Simulation summary

crystal, case, functional, remark, result
O interstitial near the m-HfO2(001)/a-SiO2 interface, "6.3 Å into the monoclinic HfO2 from interface 1, bonded to 3 Hf + 1 O at charge +2, bonded to 3 Hf at charge -2", TASK, one site in one model; the same calculation in HSE06 missed its lab check, effective U for charge state +1 -0.41 eV; effective U for charge state 0 1.43 eV
Si vacancy near the interface of HfO2/SiO2 on Si0.75Ge0.25(001) pseudomorphically strained to Si, "1.6 Å into the Si0.75Ge0.25 from interface 4, the lower (001) face of Si0.75Ge0.25 against SiO2, at a site bonded to 4 Si", TASK, one site in one model; the defect moves or rebonds away from this site; includes a wider rearrangement of the stack; not converged with the cell's size; the same calculation in HSE06 missed its lab check, effective U for charge state +1 -0.29 eV; effective U for charge state 0 0.99 eV
N on O's site in amorphous In-Ga-Zn oxide (In:Ga:Zn = 3:1:1), mean over sites, HSE06 (relaxed in HSE06), "a learned potential made the glass; not checked against measurements, and a related check on crystals missed", effective U parameter (correlation energy) -0.11 eV
O-vacancy defect near the interface between HfSiO4 and Si(001), "0.8 Å into the amorphous HfSiO4 from interface 1, the upper (001) face of Si against HfSiO4, at a site bonded to 2 Si", HSE06, one site in one model; a nearby site is lower; a lower state of another sort isn't counted; a lower structure may be missing; this method missed its lab check, effective U for charge state +1 -0.58 eV
interstitial O near the interface of SiO2 with Al0.25Ga0.75N of either polarity, "5.1 Å into the Al0.25Ga0.75N from interface 2, the N face, (000-1), of Al0.25Ga0.75N against SiO2, bonded to 2 Al + 2 Ga at charge +2, bonded to 3 Al at charge -2", HISS, one site in one model; not converged with the cell's size; the same calculation in HSE06 missed its lab check, effective U for charge state -1 -1.04 eV
N on O's site near the interface of amorphous HfO2 on amorphous In3GaZn2O8, "2.6 Å into the amorphous In3GaZn2O8 from interface 1, at a site bonded to 3 In + 1 Zn", HSE06, one site in one model; includes a wider rearrangement of the stack; not converged with the cell's size; its depth differs with its charge; this method missed its lab check, effective U for charge state +4 0.34 eV; effective U for charge state +3 0.12 eV; effective U for charge state +2 -0.66 eV
interstitial oxygen near the interface between amorphous Al2O3 and bixbyite In2O3(001), "0.4 Å into the amorphous Al2O3 from interface 2, bonded to 2 Al + 1 In at charge +2, bonded to 4 Al at charge -2", TASK, one site in one model; the defect moves or rebonds away from this site; its depth differs with its charge; a lower state of another sort isn't counted; the same calculation in HSE06 missed its lab check, effective U for charge state +1 0.82 eV
O interstitial near the amorphous HfO2/amorphous In2O3 interface, "3.0 Å into the amorphous HfO2 from interface 2, bonded to 3 Hf + 1 O at charge 0, bonded to 3 Hf at charge -2", r2SCAN, one site in one model; the same calculation in HSE06 missed its lab check, effective U for charge state -1 -0.35 eV